Simulation summary

Q: What does r2SCAN give for P diffusion along the coincidence interface of Ru(0001) with O-terminated α-quartz SiO2(0001) (13:4 lattice match, 13.9° rotation, strains of -0.9% and -0.9% in SiO2) (remark: this method missed its lab check; an idealized interface)?
A: The migration barrier of the pair of substitutional P and a vacancy on Ru sites (along [2-1-10]) is 2.58 eV, the migration barrier of the pair of substitutional P and a vacancy on Ru sites (along [01-10]) is 2.58 eV, the migration barrier of the P interstitial or interstitialcy (along [2-1-10]) is 2.67 eV and the migration barrier of the P interstitial or interstitialcy (along [01-10]) is 2.67 eV.